- AlRh (Pm3̄m, #221), free-standing [110] nanowire (d = 1.52 nm), longitudinal transport at 300 K, one 58-atom Al₂₉Rh₂₉ unit per period: RPBE on rescaled r²SCAN geometries (remark: not checked against measurements; its moments gain little, and may vanish with more k-points; the k-mesh may miscount a channel) ballistic conductance 7.72 G₀, ballistic Landauer conductance per cross-sectional area G/A 0.320 ×10¹⁵ S/m², area-normalized ballistic conductance relative to bulk 0.763, σ/σ_bulk in the constant relaxation time approximation with τ = τ_bulk 0.397, relative contribution of the majority spin channel to the total ballistic conductance 52 %